First-principles data

DFT (PBEsol) run on Ca2TiVO6 (P4/mmm) finished: electronic density of states near the Fermi level (within about 0.2 eV) = 0.255 states/eV per atom, spin polarization near the Fermi level = 32.20 %, largest on-site spin moment = 0.358 μ_B
DFT (LDA) run on TiPt2S3Se3 (P3m1) finished: electronic density of states near the Fermi level (within about 0.2 eV) = 0.188 states/eV per atom
DFT (PBEsol) run on C15 TaV2 (Fd-3m), on the lattice of HfV2 finished: electronic density of states near the Fermi level (within about 0.2 eV) = 1.450 states/eV per atom
DFT (LDA) run on rhombohedral Sn₂SiC (R3m), 4 GPa finished: electronic density of states near the Fermi level (within about 0.2 eV) = 0.362 states/eV per atom, average electron speed at the Fermi level = 8.103 10⁵ m/s
PW91 run on alpha-Ta finished: electronic density of states near the Fermi level (within about 0.2 eV) = 1.364 states/eV per atom, average electron speed at the Fermi level = 5.888 10⁵ m/s, Voigt–Reuss–Hill shear modulus = 61.54 GPa, VRH Young's modulus = 167.2 GPa, single-crystal elastic constant C11 = 265.7 GPa, single-crystal elastic constant C12 = 162.5 GPa [lab value: shear modulus = 69.2 GPa (bcc, polycrystal, 298 K), Young's modulus = 190 GPa (bcc, 293 K), C11 = 266 GPa (bcc, 298 K), C12 = 161 GPa (single crystal, 300 K)]
DFT (LDA) run on tetragonal Ni₂B (I4/mcm), +2% biaxial (110) strain at constant perpendicular cell length finished: electronic density of states near the Fermi level (within about 0.2 eV) = 0.640 states/eV per atom
DFT (LDA) run on cubic BaFeO₃ finished: electronic density of states near the Fermi level (within about 0.2 eV) = 0.229 states/eV per atom, spin polarization near the Fermi level = -24.87 %, largest on-site spin moment = 2.600 μ_B
DFT (r2SCAN) run on tetragonal Cs₂AuScI₆ (P4/mmm), cell parameters taken from Cs₂AuAlI₆ (remark: doubtful: the k-mesh, or the interpolation on it, may be too coarse) finished: electronic density of states near the Fermi level (within about 0.2 eV) = 0.115 states/eV per atom
DFT (r2SCAN) run on rhombohedral InBSb₂ (R3m) finished: electronic density of states near the Fermi level (within about 0.2 eV) = 0.183 states/eV per atom, average electron speed at the Fermi level = 4.488 10⁵ m/s
DFT (PBEsol) run on tetragonal SmRuSi (P4/nmm), (001) biaxial strain, ε = +1.6% finished: electronic density of states near the Fermi level (within about 0.2 eV) = 3.666 states/eV per atom, spin polarization near the Fermi level = 91.97 %, largest on-site spin moment = 5.496 μ_B, ΔE vs. the undeformed cell = 5.897 meV atom⁻¹, average of the two in-plane principal stresses (tension taken as positive) = 3.223 GPa
WC run on δ-AuSn, (11-20) biaxial strain, ε = -3% finished: electronic density of states near the Fermi level (within about 0.2 eV) = 0.343 states/eV per atom, ΔE vs. the undeformed cell = 17.49 meV atom⁻¹, average of the two in-plane principal stresses (tension taken as positive) = -4.235 GPa
WC run on trigonal Nb₂VN₃ (P-3m1), 1.5 GPa finished: electronic density of states near the Fermi level (within about 0.2 eV) = 0.597 states/eV per atom
DFT (PBEsol) run on HfNbTiN3 (Imm2) finished: electronic density of states near the Fermi level (within about 0.2 eV) = 0.352 states/eV per atom
DFT (r2SCAN) run on rock-salt ZrN (Fm-3m), +1.5% biaxial strain in the (001) plane finished: electronic density of states near the Fermi level (within about 0.2 eV) = 0.334 states/eV per atom, average electron speed at the Fermi level = 10.10 10⁵ m/s, ΔE vs. the undeformed cell = 10.04 meV atom⁻¹, average of the two in-plane principal stresses (tension taken as positive) = 8.525 GPa
revPBE run on monoclinic TiPdSi₂ (P2₁/m) finished: electronic density of states near the Fermi level (within about 0.2 eV) = 0.345 states/eV per atom
DFT (PBE) run on tetragonal RhCuAl₄ (I422) finished: electronic density of states near the Fermi level (within about 0.2 eV) = 0.402 states/eV per atom
DFT (PBEsol) run on rhombohedral Sb₂MnFeO₆ (R3) (remark: not the ground state; doubtful) finished: electronic density of states near the Fermi level (within about 0.2 eV) = 0.482 states/eV per atom, spin polarization near the Fermi level = -95.33 %
DFT (PBEsol) run on monoclinic CoNi₂Cu (P2/m), (010) biaxial strain, ε = -2.4% finished: electronic density of states near the Fermi level (within about 0.2 eV) = 1.279 states/eV per atom, average electron speed at the Fermi level = 2.410 10⁵ m/s, spin polarization near the Fermi level = -72.34 %, largest on-site spin moment = 1.683 μ_B, ΔE vs. the undeformed cell = 18.30 meV atom⁻¹
DFT (PBEsol) run on AgC₁₂, 2D slab finished: electronic density of states near the Fermi level (within about 0.2 eV) = 0.079 states/eV per atom
rSCAN run on RuIr2Si6 (P-3m1) finished: electronic density of states near the Fermi level (within about 0.2 eV) = 0.449 states/eV per atom
DFT (PBE) run on Hf4Cr2BN (P-3m1) finished: electronic density of states near the Fermi level (within about 0.2 eV) = 0.874 states/eV per atom, spin polarization near the Fermi level = 6.04 %, largest on-site spin moment = 2.389 μ_B
WC run on cubic PdAu₇ (Fm-3m) finished: electronic density of states near the Fermi level (within about 0.2 eV) = 0.303 states/eV per atom
BLYP run on orthorhombic TaW₂MoN₄ (Amm2) finished: electronic density of states near the Fermi level (within about 0.2 eV) = 0.444 states/eV per atom
DFT (LDA) run on δ′-Ti₂N (I4₁/amd), (001) biaxial strain, ε = +1.5% finished: electronic density of states near the Fermi level (within about 0.2 eV) = 0.435 states/eV per atom, ΔE vs. the undeformed cell = 8.506 meV atom⁻¹, average of the two in-plane principal stresses (tension taken as positive) = 7.083 GPa